First-principles data

compound	case	functional	remark	surface stress along the cell's 5.20 Å edge (positive if tensile) [N/m]	surface stress perpendicular to the cell's 5.20 Å edge (positive if tensile) [N/m]	magnitude of the shear surface stress along the cell's 5.20 Å edge [N/m]
a free-standing (11-20) film of 3 cation layers cut from wurtzite (P63mc) ZnO	bare	r2SCAN+rVV10	not checked against measurements	-0.57	0.05	0.00
freestanding (100)-oriented tetragonal ZrO2 (P42/nmc) thin film with a thickness of 8 cation layers	Miller indices based on a 3.6 × 3.6 × 5.2 Å unit cell, each surface carrying 1 extra O in peroxide form per 37 Å² cell	r2SCAN+rVV10	not checked against measurements; it may have no barrier to the lower form; only metastable	-0.21	4.58	0.07